tetragonal NaGaTe2 [P-4m2, tetragonal]; HLE17; optical transition energy (median) 4.792 eV
orthorhombic InWN3 [Pmc21, orthorhombic], biaxially strained by +3% in the (001) plane, cell otherwise fixed; DFT-PBEsol; optical transition energy (median) 3.442 eV; strain energy 21.02 meV atom⁻¹; average in-plane normal stress (+ tensile, − compressive) 8.454 GPa
tetragonal Ge2ZrSnO6 [P4/mmm, tetragonal]; DFT-PBEsol; optical transition energy (median) 4.468 eV
AgInTe2 [Pna21]; B1WC; optical transition energy (median) 4.409 eV
BaSrAgSb [F-43m], on the lattice of BaSrAgBi; DFT-r2SCAN; optical transition energy (median) 1.155 eV
RbScGaF7 [Imma]; DFT-PBEsol; optical transition energy (median) 12.42 eV; energy difference ΔE with respect to the Amm2 ordered configuration -8.802 meV atom⁻¹
trigonal MgAl2SnO6 [P-3m1, trigonal]; DFT-r2SCAN; optical transition energy (median) 11.04 eV
tetragonal Sr2AgCuS2F2 [P-4m2, tetragonal]; DFT-PBEsol; optical transition energy (median) 5.603 eV
trigonal Al2B6N5P3 [P3m1, trigonal], +2% uniaxial deformation along [1-100], cell otherwise fixed; TM; optical transition energy (median) 7.037 eV
orthorhombic SiS2, under biaxial strain of -3% in the (010) plane; RS-DDH (remark: doubtful: the result may owe much to the strain of another method's geometry); optical transition energy (median) 9.610 eV
tetragonal SnGeSe4 [P-42c, tetragonal]; DFT (LDA) (remark: doubtful: it relaxed to a cell whose proportions differ from the given one's by over 8%); optical transition energy (median) 3.472 eV
tetragonal Al7N2P5 [I-4m2, tetragonal], at the lattice parameters of Ga7N2P5; DFT-PBEsol; optical transition energy (median) 4.924 eV
Li2AgF3 [P-3m1], at 3 GPa; EV93; optical transition energy (median) 9.878 eV
PbAl2SnO6 [Amm2]; HSE06+BSE; optical transition energy (median) 6.969 eV
PbCu2SiTe4 [I222], on the lattice of BaCu2SiTe4; DFT-r2SCAN; optical transition energy (median) 2.914 eV
orthorhombic Rb3ReO4 [Imm2, orthorhombic], [001] axis strained uniaxially by -1.2%; DFT-PBEsol; optical transition energy (median) 6.921 eV; strain energy 0.359 meV atom⁻¹; tension-positive uniaxial stress -0.345 GPa